{"formula": "Ge dangling bond (backed by two Ge and one Si) with added OH near the interface of SiO2 on relaxed Si0.25Ge0.75(001)", "case": "located in Si0.25Ge0.75, interface 2 at a distance of 0.5 Å", "xc": "DFT-HSE06", "remark": "one site in one model; one charge is only metastable; a lower structure may be missing; the passivant doesn't stay bonded at the defect; the defect moves or rebonds away from this site; its rebonding leaves an atom further out short of a bond; its depth differs with its charge; this method missed its lab check", "E(0/-1) − EV, with EV of Si0.25Ge0.75 [eV]": 1.41}